First-principles data

otherwise H-covered Si(001)-2×1 with unrebonded SB steps, reaction SiH2Cl2(g) → SiH2Cl* + Cl* (dissociative adsorption) at two neighbouring atoms of a step's edge (bare Si and bare Si), 4.73 nm² cell / rev-vdW-DF2//r2SCAN+rVV10 (remark: r2SCAN+rVV10 missed its lab check on barriers; a spin crossing wasn't calculated) / activation barrier (from the adsorbed state): 0.08 eV / transition-state energy (relative to the separated reactants): -0.27 eV / reverse barrier: 2.05 eV / overall barrier (largest rise from any state to a later one): 0.08 eV
OH-terminated α-cristobalite SiO2(101), 4.9 single SiOH/nm², reaction O-TaCl4* + SiH4 → O-TaHCl3* + SiH3Cl (ligand swap with a co-reactant; following O-H* + TaCl5 → O-TaCl4* + HCl; the grafted Ta is bonded to one O and one OH of the surface), lateral cell area of 1.63 nm² / rev-vdW-DF2//r2SCAN+rVV10 (remark: not checked against measurements) / activation barrier (from the adsorbed state): 0.99 eV / transition-state energy (relative to the separated reactants): 0.73 eV / reverse barrier (from the adsorbed products): 0.45 eV / overall barrier (largest rise from any state to a later one, desorption included): 0.99 eV